Simulation summary

- Ga<sub>8</sub>PAs<sub>7</sub> (I-42m), beryllium on the gallium site (BeGa) (next to 3 As and 1 P), 1 out of 16: PET-OMAD-S (machine-learned potential) substitution energy 0.44 eV
- PbB<sub>4</sub>O<sub>7</sub> (lead tetraborate) (Pmn2<sub>1</sub>), indium on the lead site (InPb), 1 out of 4: DFT-r2SCAN substitution energy 1.25 eV
- TiNbMo (P3m1), W substituting for Mo, 1 in 9: DFT-HSE06 (remark: doubtful: it includes the strain energy of another functional's geometry) substitution energy 0.21 eV
- SrCuAl2 (R-3m), Ca substituting for Sr, 1 in 8: DFT-PBEsol substitution energy 0.02 eV
- Sc<sub>4</sub>AlN<sub>5</sub> (I4/m), tin on the scandium site (SnSc), 1 out of 12: DFT-r2SCAN substitution energy 5.43 eV
- double perovskite Ba<sub>2</sub>YSbO<sub>6</sub> (Fm-3m), lutetium on the yttrium site (LuY), 1 out of 4: DFT-PBEsol substitution energy 0.06 eV
- Sc<sub>2</sub>InN<sub>3</sub> (Pmmm), aluminum on the indium site (AlIn), 1 out of 4: DFT-HSE06 (remark: doubtful: it includes the strain energy of another functional's geometry) substitution energy -2.69 eV
- Ta<sub>5</sub>NbN<sub>3</sub> (R3), titanium on the tantalum site (TiTa) (site 3 of 3), 1 out of 20: DFT-r2SCAN substitution energy -1.14 eV